Calculated properties

crystal	symmetry	system	theory	surface energy [J/m^2]
NbGe2	P6222	(0001) surface, 9.1 Å film	CHGNet 0.3.0 (machine-learned potential)	0.70